Simulation summary

compound & symmetry & case & method & remark & result \\
\hline
ordered Hf0.25Zr0.75N (100) & #44 & film 4.7 angstroms in thickness & r²SCAN & - & mean density of states in a window of roughly ±0.2 eV centred on E_F 0.621 states/eV per atom \\
MoReS4 & Pmma & sheet, 1 layer & optB88-vdW & - & mean density of states in a window of roughly ±0.2 eV centred on E_F 0.575 states/eV per atom \\
TiTaGe2Si2 & #22 & - & vdW-DF & - & mean density of states in a window of roughly ±0.2 eV centred on E_F 0.277 states/eV per atom \\
rhombohedral Bi & R-3m & (0001) surface, 19.2 Å film & PBE & doubtful & mean density of states in a window of roughly ±0.2 eV centred on E_F 0.132 states/eV per atom \\
ScAuGe (100) & #129 & film 4.8 angstroms in thickness & PBE & - & mean density of states in a window of roughly ±0.2 eV centred on E_F 0.652 states/eV per atom \\
WSiC2 (11-20) & #156 & film 6.2 angstroms in thickness & PBEsol & - & mean density of states in a window of roughly ±0.2 eV centred on E_F 0.285 states/eV per atom \\
Ca2N & R-3m & (10-11) surface, 9.1 Å film & WC & - & mean density of states in a window of roughly ±0.2 eV centred on E_F 0.378 states/eV per atom \\
WMoN2 & P3m1 & (11-20) surface, 4.2 Å film & LDA & - & mean density of states in a window of roughly ±0.2 eV centred on E_F 0.480 states/eV per atom \\
Hf & P6/mmm & (0001) surface, 7.1 Å film & LDA & - & mean density of states in a window of roughly ±0.2 eV centred on E_F 0.986 states/eV per atom \\
VMnSi4 (100) & #12 & film 11.3 angstroms in thickness & PBEsol & doubtful & mean density of states in a window of roughly ±0.2 eV centred on E_F 0.755 states/eV per atom \\
VGeSi & F222 & - & r²SCAN & - & mean density of states in a window of roughly ±0.2 eV centred on E_F 0.554 states/eV per atom \\
TiS2 & #164 & - & rVV10 & - & mean density of states in a window of roughly ±0.2 eV centred on E_F 0.175 states/eV per atom; avg. Fermi velocity v_F 3.294 10⁵ m/s \\